Within RPBE on rescaled r2SCAN geometries, the O–O interstitial–interstitial complex in Mo (Im-3m, No. 229) (supercell of 108 sites, pair distance 2.53 Å, 1 shared host neighbour, each O with 5 neighbouring Mo) (remark: not checked against measurements; the interaction reaches far, so further shells and periodic images may matter) is found to have an E$_{bind}$ (> 0 attractive, < 0 repulsive) of 0.589 eV.